a (100) superlattice of rutile TiO2 and GeO2, 2 and 2 cation planes in turn, stress-free / LDA (remark: not checked against measurements) / excess energy over the rutile end members, 0.5 TiO2 + 0.5 GeO2 0.6 meV per formula unit